First-principles data

Within r²SCAN, orthorhombic HgSTeZn (No. 24) (+0.75% uniaxial deformation along [001]) is found to have a strain energy of 0.164 meV per atom and a σ_uniaxial (tensile > 0) of 0.261 GPa.

tetragonal CdMgS₄Zn₂ (No. 121) (-0.75% uniaxial deformation along [110]) was studied in PET-OMAD-S+D3(BJ) (machine-learned potential), where its strain energy equals 0.266 meV per atom and its σ_uniaxial (tensile > 0) equals -0.537 GPa.

chalcopyrite AgGaSe₂ (+2.4% strain along the [110] axis, no transverse cell relaxation) was studied in optB86b-vdW, where its strain energy equals 3.570 meV per atom and its σ_uniaxial (tensile > 0) equals 1.961 GPa.

trigonal Mg₂SeTe (No. 156) (shear strain of +4.5% between the [0001] and [11̄00] directions) was studied in PET-MAD-S 1.6 (machine-learned potential), where its strain energy equals 2.176 meV per atom and its shearing stress equals 0.538 GPa.